First-principles data

At the DFT (r2SCAN) level, Ag substituting for Rh in MgTiIrRh (F-43m) (1 in 8) shows an electronic DOS in a window of about ±0.4 eV centered on the Fermi energy of 0.337 states/eV per atom. According to rev-vdW-DF2, a substitutional Ga impurity at the In site in La4InTe3 (I4/mmm) (1 in 4) has an electronic DOS in a window of about ±0.4 eV centered on the Fermi energy of 0.443 states/eV per atom.